| formula | space group | case | theory | remark | energy of substitution [eV] |
|---|---|---|---|---|---|
| Na3AlF6 | P21/c | Pb substituting for Al, 1 in 4 | DFT-r2SCAN | doubtful: two programs disagree under PBEsol | 8.1 |
| Ruddlesden-Popper dibarium stannate | - | substitutional Sr on the Ba site, 1 of 10 replaced | DFT-r2SCAN | - | 0.0 |